Calculated properties

When the point defect Bi_S (next to 1 Sb) in a sheet of S2 Sb1 (1 out of 20) is calculated with r2SCAN+D4 (remark: doubtful), the electron affinity is 4.5 eV. We ran HSE06 on the (11-20) surface of CdHg3Te4 in R3m (6.9 Å film) and found that its electron affinity is 3.8 eV. We ran HSE06 on a (110) slab of Au1 Sb1 Sr2 in Fm3̄m, cubic (11.0-Å-thick slab) and found that its electron affinity is 2.6 eV. We ran HSE06 on a (100) slab of Mg1 Pb4 Se5 in C2/m, monoclinic (12.2-Å-thick slab) and found that its electron affinity is 3.2 eV.